DFT results

- WPt2Al (P4/mmm, #123): GGA-PBEsol elastic constant C13 204.9 GPa, elastic constant C33 363.0 GPa, elastic constant C44 90.53 GPa, Poisson's ratio (Hill) 0.330, longitudinal sound speed in the polycrystalline material 4.795 km s⁻¹, polycrystalline transverse sound velocity 2.416 km s⁻¹
- YScCO (P63mc, #186): MACE-MPA-0+D3(BJ) (machine-learned potential) (remark: without LO-TO splitting) highest-frequency Γ mode without LO–TO splitting 561 1/cm